First-principles data

We ran Meep, on r2SCAN on WTaN [P4/nmm, no. 129] and found that its contrast of the reticle's dense line/space pattern is 95.3 % and its reticle-induced offset in best focus between two pitches is 5.5 nm.
When IrMo2B2 [Pnnm, no. 58] is calculated with Meep, on r2SCAN, the contrast of the reticle's dense line/space pattern is 93.9 % and the reticle-induced offset in best focus between two pitches is 6.3 nm.